With DFT (PBEsol), we obtain for LiRuZn$_{2}$ (Fm$\bar{3}$m) (remark: without LO-TO splitting) a highest phonon wavenumber at q = 0 (without LO–TO splitting) of 412 cm^-1.

Calculations on Cs$_{2}$NaFeF$_{6}$ (Fm$\bar{3}$m) (-4.5% biaxial strain in the (001) plane) with DFT (PBEsol) yield a magnetic moment of 0.5 Bohr magnetons per atom.